We ran HISS on Ga_Al near the a-Al₂O₃/a-InGaZn₄O₇ interface (site in the amorphous Al₂O₃ film, 1.8 Å off interface 2, CN = 5 (O)) (remark: one site in one model; involves a charge at which the stack's own anions bond to each other; not converged with the cell's size; the same calculation in HSE06 missed its lab check) and found that its transition level above valence band of amorphous InGaZn4O7 (+2/0) is 1.13 eV.